ScAlN2 (space group #12) (+4.5% shear strain between [010] and [100]) was studied in GGA-PBEsol, where its average nearest-neighbor distance ⟨d_NN⟩ equals 2.059 Å, its minimum first-shell coordination distance d_min of Al equals 2.010 Å and its maximum distance from Al to its first-shell neighbors equals 2.204 Å.
AlZnInO4 (space group #160) was studied in PET-MAD-S 1.6 (machine-learned potential), where its V/N equals 11 A^3/atom.
A two-dimensional (2D) nanosheet of Ga2SeTe2 (on the lattice of Sb2SeTe2) was studied in GGA-PBE (remark: doubtful), where its work function φ equals 5.8 eV.
Within RPBE, Hg5ZnP2BiAs (space group Amm2) (remark: doubtful) is found to have an average DOS within approximately ±0.2 eV of the Fermi level of 0.161 states/eV per atom.
Within GGA-PBE, RuSi (space group #225) (remark: doubtful) is found to have an average DOS within approximately ±0.2 eV of the Fermi level of 0.283 states/eV per atom.
Within MACE-MPA-0 (machine-learned potential), W3Mn3Pt2 (space group #187) is found to have a lowest zone-centre optic mode frequency (negative when imaginary) of 71.90 1/cm.
Within r²SCAN, a two-dimensional (2D) nanosheet of HfZrS4 (+1.5% biaxial strain in its plane) is found to have an average nearest-neighbor distance ⟨d_NN⟩ of 2.560 Å, a thickness t measured between outermost atomic centres of 2.838 Å, a minimum first-shell coordination distance d_min of Hf of 2.550 Å and a maximum distance from Hf to its first-shell neighbors of 2.559 Å.
PdNi3Ge4 (space group #6) (-0.8% uniaxial strain along [100]) was studied in GGA-PBE, where its maximum distance from Ni to its first-shell neighbors equals 2.898 Å and its average lateral strain equals 0.296 %.
Within GGA-PBE, Cs2Ge2Cl3Br3 (space group #8) (at 2 GPa) is found to have an electron effective mass of 0.13 mₑ.
Within GGA-PBEsol, In2GaAlO6 (space group #146) (-1.5% uniaxial strain along [11-20]) is found to have a strain energy of 2.006 meV/atom and a uniaxial stress (+ tensile, − compressive) of -3.826 GPa.
Within GGA-PBE, NbAsI (space group Cm) (-1.5% uniaxial strain along [100]) is found to have an average DOS within approximately ±0.2 eV of the Fermi level of 0.554 states/eV per atom, a strain energy of 1.132 meV/atom and a uniaxial stress (+ tensile, − compressive) of -0.906 GPa.
Zr2NbN3 (space group #164) was studied in GGA-PBEsol, where its calculated density equals 7.760 g/cm3, its average nearest-neighbor distance ⟨d_NN⟩ equals 2.236 Å, its a-axis length equals 3.180 Å, its cell parameter along the c axis equals 7.753 Å and its mean bond length between the Zr site and its 6 nearest neighbours equals 2.260 Å.